formula & theory & remark & upper limit of log10 k∞ (k∞ in s⁻¹) at 200 °C & upper limit of log10 k∞ (k∞ in s⁻¹) at 300 °C & upper limit of log10 k∞ (k∞ in s⁻¹) at 400 °C \\
\hline
gas-phase reaction [AlH2I]2 → 2 AlH2I & a collision-limit estimate on ωB97M-V//PBE0-D3(BJ) & not checked against measurements & 5.3 & 7.6 & 9.2 \\